First-principles data

Within PBE, BaZnCrO4 (P63) is found to have a ΔH_f of -2.05 eV atom⁻¹. CdGaAlTe4 (I-4) was studied in r²SCAN+rVV10, where its ΔH_f equals -0.48 eV atom⁻¹. Within r²SCAN, double perovskite strontium aluminum tantalate is found to have a ΔH_f of -3.38 eV atom⁻¹. Within r²SCAN, ScCoGe (Pnma) is found to have a ΔH_f of -0.69 eV atom⁻¹. Within r²SCAN, TiOSe (R-3m) is found to have a ΔH_f of -2.23 eV atom⁻¹. tetragonal zirconium oxysulfide (P4/nmm) was studied in r²SCAN, where its ΔH_f equals -2.78 eV atom⁻¹. BaPaUO6 (P4/nmm) was studied in r²SCAN, where its ΔH_f equals -3.65 eV atom⁻¹. Within r²SCAN+U, dimanganese trioxide (Mn2O3) (C2/c) is found to have a ΔH_f of -1.98 eV atom⁻¹. Experiment gives Mn2O3 (bixbyite, Ia-3) a formation enthalpy of -959 kJ/mol (298 K).